A Zn atom (bonded to 4 O; to 5 O without the defect; 2.28 Å from the defect) at an O vacancy (charge +2; the missing O was bonded to 2 In and 2 Zn; nearest metals In at 2.0 Å, Zn at 2.3 Å, Zn at 2.3 Å, In at 3.0 Å and Zn at 3.4 Å) in amorphous multicomponent oxide with In, Ga and Zn cations in a mole ratio of 3:1:1 was studied in r²SCAN (remark: such values missed their lab check; a learned potential made the glass; includes a lasting rearrangement of the glass), where its nuclear quadrupole coupling constant C_Q of ⁶⁷Zn equals 21.1 MHz and its EFG asymmetry parameter η equals 0.83.